At the RPBE on r2SCAN geometries level, Nb on Cu's site in amorphous Cu50Ta50 (mean over sites) (remark: the same calculation in r2SCAN missed its lab check; a learned potential made the glass; only 1 site gave a value; sites were chosen for an easy hop of the host's atom) shows a vacancy-hop activation energy relative to Cu self-diffusion (migration barrier difference minus binding energy) of -0.26 eV.